* zirconium iridium silicide (Zr4IrSi4) (C2/m, #12), compare: mixture: PBEsol against the same mixture PBEsol decomposition energy ΔE_decomp (compound minus competing-phase mixture) 6 meV atom⁻¹
* Sn(BH4)2 (C2, #5): r2SCAN+rVV10 total magnetic moment per atom 0.00 μ_B/atom
* tantalum molybdenum oxide (TaMoO4) (P-421m, #113): r2SCAN+U maximum spin polarization of the current over all directions 0.0 %, max. AM spin splitting 0.00 eV, average altermagnetic spin splitting 0.000 eV, energy of the lowest non-altermagnetic order relative to the lowest altermagnetic order -3.3 meV per magnetic atom
* NaTlFe2O6 (P21): r2SCAN+U mean atomic volume 10.6 Å^3/atom
* Mg2WTe2Cl4 (R3m, #160): r2SCAN ρ 4.71 g/cm3, energy relative to competing phases 16 meV atom⁻¹, atomisation energy per atom 3.80 eV/atom
* Li4MnOBr4 (P3m1, #156): r2SCAN mean atomic volume 18.7 Å^3/atom
* potassium thallium scandium fluoride (K2TlScF6) (F-43m, #216): r2SCAN0 theoretical Eg (direct) 8.01 eV, ρ 4.08 g/cm3, energy relative to competing phases 35 meV atom⁻¹
* manganese zirconium sulfide (Mn7Zr2S11) (C2/m, #12): r2SCAN+rVV10 ρ 4.03 g/cm3, energy relative to competing phases 51 meV atom⁻¹, atomisation energy per atom 4.76 eV/atom